Computed values

With PBEsol, we obtain for TaZrMo4 in F-43m (on the lattice of HfZrMo4) (remark: without LO-TO splitting) a highest zone-center phonon frequency of 338 cm-1.